First-principles data

| compound | space group | method | result |
|---|---|---|---|
| monoclinic PtPdBa₈P₂ | C2/m, monoclinic | HSE06 | calculated energy band gap 0.00 eV |
| LiPd2Si | Fm-3m | PBEsol+DMFT | largest persistent d-electron local moment in the paramagnet 0.016 Bohr magnetons; largest instantaneous d-shell magnetic moment 0.688 Bohr magnetons; m*/m_band 1.017 |
| Sr2CaSbBr2Cl | P4/mmm | PBEsol | volume 34.1 Å^3/atom |
| orthorhombic Ga₃Rh₃WV₂Ti₃ | Imm2, orthorhombic | PBEsol | enthalpy of formation -0.42 eV atom⁻¹ |